DFT results

Task: estimate the DFT (LDA) result for polar orthorhombic (Pca21) Hf0.5Zr0.5O2 with C on 3.12% of the anion sites and compensating vacancies on 3.12% of the O sites (stress-free, one quasi-random Hf16Zr16C2O60 cell, single domain, axis 1 the long one and 3 along the polarization as counted from fluorite) (remark: not checked against measurements).
Answer: elastic constant C11 388 GPa, elastic constant C22 414 GPa, elastic constant C33 411 GPa, elastic constant C23 147 GPa, elastic constant C13 134 GPa and elastic constant C12 161 GPa

Q: What does DFT-HSE06 give for ZrO₂:(La,H) in the polar Pca2₁ phase, 3.12% cation-site La and 1.56% anion-site H (stress-free, one quasi-random Zr31LaO63H cell, single domain, axis 1 the long one and 3 along the polarization as counted from fluorite) (remark: not checked against measurements)?
A: The elastic constant C11 is 335 GPa, the elastic constant C22 is 392 GPa, the elastic constant C33 is 384 GPa, the elastic constant C23 is 129 GPa, the elastic constant C13 is 97 GPa and the elastic constant C12 is 130 GPa.

Q: What does DFT (LDA) give for vacancy-compensated Mg-doped Pca2₁ Hf₀.₇₅Zr₀.₂₅O₂, Mg on 3.12% of cation sites and vacancies on 1.56% of O sites (stress-free, one quasi-random Hf23Zr8MgO63 cell, single domain, axis 1 the long one and 3 along the polarization as counted from fluorite) (remark: not checked against measurements)?
A: The elastic constant C11 is 403 GPa, the elastic constant C22 is 399 GPa, the elastic constant C33 is 393 GPa, the elastic constant C23 is 136 GPa, the elastic constant C13 is 131 GPa and the elastic constant C12 is 163 GPa.

Q: What does DFT-PBEsol give for polar orthorhombic (Pca21) HfO2 with Ba on 6.25% of the cation sites and Nb on 12.5% of the cation sites (stress-free, one quasi-random Hf26Nb4Ba2O64 cell, single domain, axis 1 the long one and 3 along the polarization as counted from fluorite) (remark: not checked against measurements)?
A: The elastic constant C11 is 314 GPa, the elastic constant C22 is 333 GPa, the elastic constant C33 is 327 GPa, the elastic constant C23 is 114 GPa, the elastic constant C13 is 95 GPa and the elastic constant C12 is 123 GPa.

Q: What does DFT-r2SCAN give for wurtzite GaN with Be on 4.17% of the cation sites and Ge on 4.17% of the cation sites (stress-free, one quasi-random Ga44Be2Ge2N48 cell, single domain) (remark: not checked against measurements)?
A: The elastic constant C11 is 363 GPa, the elastic constant C12 is 130 GPa, the elastic constant C13 is 93 GPa, the elastic constant C33 is 399 GPa and the elastic constant C44 is 99 GPa.

Task: estimate the r2SCAN+rVV10 result for wurtzite AlN with Mg on 25% of the cation sites and Hf on 25% of the cation sites, with the dopants filling whole columns along c (stress-free, Al24Mg12Hf12N48 cell, single domain) (remark: not checked against measurements).
Answer: elastic constant C11 292 GPa, elastic constant C12 148 GPa, elastic constant C13 122 GPa, elastic constant C33 200 GPa and elastic constant C44 107 GPa